- shcherbinaite (vanadia), N incorporated on the O sublattice (N_O), at (0.25, 0.57, 1.0) on a 4e lattice site: r2SCAN+rVV10 with HSE06 band edges number of unpaired electrons (q = +3) 0.00, number of unpaired electrons (q = +2) 1
- Sc2CF2 (P-3m1), C self-interstitial (C_i): r2SCAN+rVV10 with HSE06 band edges number of unpaired electrons (q = +4) 0.00, number of unpaired electrons (q = +3) 1, number of unpaired electrons (q = +2) 0.00, number of unpaired electrons (q = +1) 1, number of unpaired electrons (q = 0) 0.00, number of unpaired electrons (q = -1) 1
- Ca2Sn (Pnma), Fe on Ca's site, site 4c at 0.16 0.25 0.57: r2SCAN with HSE06 band edges number of unpaired electrons (q = 0) 4, number of unpaired electrons (q = -1) 3
- MgSnAsP (I212121), As vacancy: r2SCAN+rVV10 with HSE06 band edges number of unpaired electrons (q = +1) 0.00, number of unpaired electrons (q = 0) 1, number of unpaired electrons (q = -1) 0.00
- AuAsS (Pca21), Cl incorporated on the S sublattice (ClS): r2SCAN+rVV10 with HSE06 band edges number of unpaired electrons (q = +1) 0.00, number of unpaired electrons (q = 0) 1, number of unpaired electrons (q = -1) 0.00
- CaGe(BO3)2 (R-3), O vacancy (VO): r2SCAN with HSE06 band edges number of unpaired electrons (q = +2) 0.00, number of unpaired electrons (q = 0) 0.00, number of unpaired electrons (q = -1) 1, number of unpaired electrons (q = -2) 0.00
- valentinite (diantimony trioxide), Fe incorporated on the Sb sublattice (FeSb): r2SCAN with HSE06 band edges number of unpaired electrons (q = +1) 4, number of unpaired electrons (q = -1) 4, number of unpaired electrons (q = -2) 3
- Tm6UO12 (R-3), Nb incorporated on the U sublattice (NbU): r2SCAN with HSE06 band edges number of unpaired electrons (q = +1) 0.00, number of unpaired electrons (q = 0) 1, number of unpaired electrons (q = -1) 0.00
- Ruddlesden-Popper Sr2HfO4 (I4/mmm), Sr vacancy: r2SCAN with HSE06 band edges (remark: further charges may be stable; The perfect crystal gains by a distortion that a defect or a carrier set off in another calculation, so it is probably unstable at 0 K, and these numbers are for the undistorted form) number of unpaired electrons (q = +2) 0.00, number of unpaired electrons (q = 0) 0.00, number of unpaired electrons (q = -1) 1, number of unpaired electrons (q = -2) 0.00
- Cd3Te2Se (Cc), Cd vacancy, site 4a at 0.02 0.42 0.02: r2SCAN+rVV10 with HSE06 band edges number of unpaired electrons (q = +2) 0.00, number of unpaired electrons (q = 0) 0.00, number of unpaired electrons (q = -1) 1, number of unpaired electrons (q = -2) 0.00
- monoclinic HfO2 (P21/c), interstitial Pd: r2SCAN with HSE06 band edges number of unpaired electrons (q = +3) 1, number of unpaired electrons (q = +2) 0.00, number of unpaired electrons (q = +1) 1, number of unpaired electrons (q = 0) 0.00, number of unpaired electrons (q = -2) 0.00
- Cu2GaBS4 (I-4), Mg incorporated on the Ga sublattice (MgGa): r2SCAN with HSE06 band edges number of unpaired electrons (q = 0) 1, number of unpaired electrons (q = -1) 0.00